Calculated properties

LDA on r2SCAN+rVV10 geometries gives a slab model of the orthorhombic Pca21 ZrO₂ (101) surface (free-standing, 12 cation layers) (polar axis c, bare, faces named by its polarization as cut) (remark: not checked against measurements; the film left that phase as it relaxed, and what it became depends on the search) a slab energy in excess of the bulk crystal divided by the total area of both surfaces of 1.733 J m⁻², a ΔE_tot w.r.t. the bulk P21/c phase of 374.3 meV per cation and a vacuum-level shift on going from the negatively to the positively polarised face of -0.01 eV.